Calculated properties

Within MACE-MPA-0 (machine-learned potential), LaY3Ge2Mo2O16 in C2, monoclinic (ε_biax = +3% in the (010) plane) is found to have an E_strained − E_unstrained of 17.57 meV/atom and a mean in-plane stress σ∥ (positive = tensile) of 6.903 GPa.
Within PET-OMAD-S (machine-learned potential), Ni2B (dinickel boride) in I4/mcm, tetragonal (-0.5% axial strain in the [001] direction) is found to have an E_strained − E_unstrained of 0.186 meV/atom and a uniaxial stress (+ tensile, − compressive) of -1.395 GPa.